HfRhAl (100) [Pnma, No. 62], t_film = 12.6 Å by vdW-DF3-opt1 → density of states within about 0.2 eV of the Fermi level 0.561 states/eV per atom
Zr2NbAu (110) [P4/mmm, No. 123], t_film = 4.8 Å by r2SCAN+SOC (remark: doubtful) → density of states within about 0.2 eV of the Fermi level 1.171 states/eV per atom
TaPt [Pmma, No. 51] by AM05 → density of states within about 0.2 eV of the Fermi level 0.795 states/eV per atom, mean Fermi velocity 4.015 10⁵ m/s
rammelsbergite (nickel diarsenide), (100)-oriented surface, t_film = 9.5 Å by DFT-PBEsol → density of states within about 0.2 eV of the Fermi level 0.335 states/eV per atom
Pd5Ni [P4/mmm], (101) surface, 10.6 Å film by DFT (LDA) → density of states within about 0.2 eV of the Fermi level 1.991 states/eV per atom, spin polarisation near the Fermi level -35.88 %, largest spin moment on one atom 0.904 μB
MnAuZn2 [I-4m2, No. 119] by DFT-PBEsol → density of states within about 0.2 eV of the Fermi level 0.348 states/eV per atom, mean Fermi velocity 7.030 10⁵ m/s, spin polarisation near the Fermi level -11.84 %, shear modulus (Hill average) 35.95 GPa, Young's modulus (Hill average) 98.60 GPa, elastic constant C11 171.4 GPa
Pd5Ag2 [C2/c], (110) surface, 9.0 Å film by DFT-r2SCAN → density of states within about 0.2 eV of the Fermi level 1.266 states/eV per atom
Ru2PtAl3 [P4/mmm], (101) surface, 8.6 Å film by r2SCAN+SOC → density of states within about 0.2 eV of the Fermi level 0.513 states/eV per atom
Ti2Ru3Ni2Al3 [P4mm, No. 99] by HISS → density of states within about 0.2 eV of the Fermi level 0.171 states/eV per atom
BaSr2Zn4 [Immm] by DFT-r2SCAN → density of states within about 0.2 eV of the Fermi level 0.823 states/eV per atom
HfTi2C (100) [Cmmm, No. 65], t_film = 11.4 Å by DFT-HSE06 → density of states within about 0.2 eV of the Fermi level 0.643 states/eV per atom
Bi3Sb2Te2 (100) [C2/m, No. 12], t_film = 7.2 Å by DFT (LDA) → density of states within about 0.2 eV of the Fermi level 0.567 states/eV per atom
MgSc4Ag, (101) film, about 13 Å thick, with Zr for the outermost Sc by PBEsol+SOC → density of states within about 0.2 eV of the Fermi level 1.476 states/eV per atom
CaPd4In2 (100) [P42/mnm, No. 136], t_film = 3.9 Å by TASK (remark: doubtful) → density of states within about 0.2 eV of the Fermi level 0.324 states/eV per atom
Sc3CuO [Cmcm], (110) surface, 12.5 Å film by DFT-PBEsol → density of states within about 0.2 eV of the Fermi level 0.900 states/eV per atom
BaPd2Au (11-20) [R-3m, No. 166], t_film = 11.6 Å by v2-sregTM → density of states within about 0.2 eV of the Fermi level 0.384 states/eV per atom
Au3Cu [Pm-3m], (311) surface, 7.2 Å film by DFT-r2SCAN → density of states within about 0.2 eV of the Fermi level 0.271 states/eV per atom
V2MoTe6 [C2/m], sheet, 1 layer by optB88-vdW → density of states within about 0.2 eV of the Fermi level 0.390 states/eV per atom
Ni5Ge [Cmmm], (010) surface, 5.2 Å film by PBEsol+SOC → density of states within about 0.2 eV of the Fermi level 1.248 states/eV per atom, largest spin moment on one atom 0.355 μB, largest orbital moment on one atom, in size 0.034 μB
CaNi2P4 (100) [Fddd, No. 70], t_film = 3.8 Å by DFT-r2SCAN → density of states within about 0.2 eV of the Fermi level 0.318 states/eV per atom
Sc3Te4 (001) [C2/m, No. 12], t_film = 6.3 Å by DFT-HSE06 → density of states within about 0.2 eV of the Fermi level 0.405 states/eV per atom
LaNi2SbN (100) [Cmcm, No. 63], t_film = 3.8 Å by DFT-PBEsol → density of states within about 0.2 eV of the Fermi level 0.583 states/eV per atom
Hf2NiC (110) [Cmcm, No. 63], t_film = 13.1 Å by DFT-PBEsol → density of states within about 0.2 eV of the Fermi level 0.596 states/eV per atom
Ti2WCu (110) [P4/mmm, No. 123], t_film = 8.9 Å by DFT-HSE06 → density of states within about 0.2 eV of the Fermi level 0.669 states/eV per atom
ZrGaSe (100) [P4/nmm, No. 129], t_film = 3.7 Å by DFT-r2SCAN → density of states within about 0.2 eV of the Fermi level 0.463 states/eV per atom
Au2InSn, film with its surfaces parallel to the (11-20) planes, thickness t ≈ 8 Å (ordered-cell indices), Al substitution at the outermost In sites by DFT (LDA) → density of states within about 0.2 eV of the Fermi level 0.297 states/eV per atom
HfZr4Zn [P4/mmm], (110) surface, 6.6 Å film by BEEF-vdW → density of states within about 0.2 eV of the Fermi level 1.418 states/eV per atom
Ca2AuGa [Amm2, No. 38] by DFT-r2SCAN → density of states within about 0.2 eV of the Fermi level 0.770 states/eV per atom, mean Fermi velocity 4.436 10⁵ m/s
V5Cr3, film with its surfaces parallel to the (110) planes, approximately 8 Å thick, with Fe on the outermost Cr sites by DFT-HSE06 → density of states within about 0.2 eV of the Fermi level 0.713 states/eV per atom
Hf2CBi [P63/mmc], (11-20) surface, 3.4 Å film by DFT-r2SCAN → density of states within about 0.2 eV of the Fermi level 0.332 states/eV per atom
MnNi5 (010) [Cmmm, No. 65], t_film = 5.2 Å by DFT-PBEsol → density of states within about 0.2 eV of the Fermi level 1.498 states/eV per atom, spin polarisation near the Fermi level -0.92 %, largest spin moment on one atom 2.657 μB
LaAg2Zn [R-3m, No. 166] by HSE12+SOC → density of states within about 0.2 eV of the Fermi level 0.588 states/eV per atom, mean Fermi velocity 5.826 10⁵ m/s